First-principles data

[PBEsol] Bi₂OS₂ (Cmc2₁, no. 36), Pb_Bi (3-fold site), site fraction 1/12: substitution energy = 0.77 eV
[r²SCAN] intermetallic Sr₃Au₄Cu₂ (C2/m, no. 12), Mn_Cu, site fraction 1/6: substitution energy = 0.46 eV
[r²SCAN] MoVSe₄ (molybdenum vanadium selenide) (Pmma, no. 51), Cl_Se (next to 1 Mo and 2 V), site fraction 1/16 (remark: doubtful: it includes the strain energy of another functional's geometry): substitution energy = -0.81 eV
[HSE06] MgLa₂Cu₄Si₃ (magnesium lanthanum copper silicide) (C222, no. 21), Al_Si (5-fold site), site fraction 1/9: substitution energy = 0.67 eV
[r²SCAN] 4Hc-tantalum diselenide, W_Ta (site 1 of 2), site fraction 1/12 (remark: doubtful: it includes the strain energy of another functional's geometry): substitution energy = 1.09 eV
[vdW-DF3-opt1] TiVW₄N₆ (titanium vanadium tungsten nitride) (Pm, no. 6), S_N (site 4 of 6), site fraction 1/12 (remark: doubtful: it includes the strain energy of another functional's geometry): substitution energy = 2.70 eV
[r2SCAN-L] intermetallic Ru₂PtNiAl₄ (P4/mmm, no. 123), Cu_Ni, site fraction 1/4 (remark: doubtful: it includes the strain energy of another functional's geometry): substitution energy = 0.70 eV
[HSE06] intermetallic Au₃Cu (Pmmn, no. 59), Hg_Au (site 2 of 2), site fraction 1/24 (remark: doubtful: it includes the strain energy of another functional's geometry): substitution energy = 0.11 eV
[r²SCAN] intermetallic Zr₂V₃Al (R3̄m, no. 166), Sn_Al, site fraction 1/4: substitution energy = -0.13 eV
[HSE06] ScAg₂GaS₄ (scandium silver gallium sulfide) (I4̄, no. 82), Pb_Ga, site fraction 1/5 (remark: doubtful: it includes the strain energy of another functional's geometry): substitution energy = 2.09 eV
[HSE06] CaTi₂O₄ (calcium titanium oxide) (Cmcm, no. 63), Mg_Ti, site fraction 1/12: substitution energy = -0.32 eV
[MACE-MPA-0 (machine-learned potential)] NbVMo2B4 (Amm2), C substituting for B (site 1 of 3), 1 in 12: substitution energy = 2.00 eV
[SCAN+rVV10] Pb₂AgClBr₄ (C2/m, no. 12), Bi_Pb, site fraction 1/6 (remark: doubtful: it includes the strain energy of another functional's geometry): substitution energy = 2.23 eV
[r2SCAN+SOC] Y4AsSe3 (Pm-3m), P substituting for Se, 1 in 12 (remark: doubtful: it includes the strain energy of another functional's geometry): substitution energy = -0.25 eV
[r²SCAN] intermetallic Mg₅Ag₆Al (C2/m, no. 12), Ga_Mg (site 3 of 3), site fraction 1/10: substitution energy = 0.47 eV
[PBEsol] intermetallic BaSrPtZn (R3m, no. 160), Mg_Sr, site fraction 1/7: substitution energy = 0.70 eV
[r2SCAN+rVV10] Mo4S3SeTe4 (P3m1), Cl substituting for Te (site 1 of 4), 1 in 12: substitution energy = -0.52 eV
[PBEsol] MgV₂O₄ (magnesium vanadium oxide) (I4₁/amd, no. 141), Pb_V, site fraction 1/8: substitution energy = 4.43 eV
[r2SCAN-L] Hf2Cu2Ga (P4/mbm), Sn substituting for Ga, 1 in 6 (remark: doubtful: it includes the strain energy of another functional's geometry): substitution energy = 0.01 eV
[SevenNet-0 (machine-learned potential)] 4H-ZnS (P63mc), Ge substituting for Zn (site 2 of 2), 1 in 16: substitution energy = 1.99 eV
[r²SCAN] intermetallic Mg₂Ga (P6̄2m, no. 189), Ca_Mg (13-fold site), site fraction 1/18: substitution energy = -0.66 eV
[LDA] rock-salt chromium nitride (Fm3̄m, no. 225), Au_Cr, site fraction 1/16 (remark: not the ground state; doubtful: it includes the strain energy of another functional's geometry): substitution energy = 6.09 eV
[PET-OMat-S (machine-learned potential)] CsNaMg₂Sb₂ (cesium sodium magnesium antimonide) (P4mm, no. 99), Bi_Sb (site 2 of 2), site fraction 1/8: substitution energy = 0.39 eV
[r²SCAN] intermetallic Pt₂Ag (P3, no. 143), Au_Pt (site 1 of 4), site fraction 1/24: substitution energy = 0.06 eV
[BLYP] damiaoite (In₂Pt), Ta_In, site fraction 1/16 (remark: doubtful: it includes the strain energy of another functional's geometry): substitution energy = 0.39 eV
[r²SCAN] calcium metavanadate (C2/m, no. 12), W_V, site fraction 1/6 (remark: doubtful: it includes the strain energy of another functional's geometry): substitution energy = 1.46 eV
[MS-B86bl] Pd3Al (P4/mbm), Au substituting for Pd (site 1 of 3), 1 in 24 (remark: doubtful: it includes the strain energy of another functional's geometry): substitution energy = 0.01 eV
[vdW-DF2] Y₃Al₄Ge₂ (yttrium aluminum germanide) (P31m, no. 157), As_Ge, site fraction 1/6 (remark: doubtful: it includes the strain energy of another functional's geometry): substitution energy = -0.29 eV
[r²SCAN] dichromium boride (I4/mcm, no. 140), Br_B, site fraction 1/8: substitution energy = 6.33 eV
[vdW-DF-cx] WAs2 (C2/m), Cl substituting for As (8-fold site), 1 in 24 (remark: doubtful: it includes the strain energy of another functional's geometry): substitution energy = 0.89 eV
[r2SCAN+SOC] intermetallic TiV₅Pd₂ (P4̄m2, no. 115), Sc_Ti, site fraction 1/4: substitution energy = 0.71 eV
[BEEF-vdW] Nb₅WC₃ (niobium tungsten carbide) (P3m1, no. 156), Cr_W, site fraction 1/4 (remark: doubtful: it includes the strain energy of another functional's geometry): substitution energy = 0.43 eV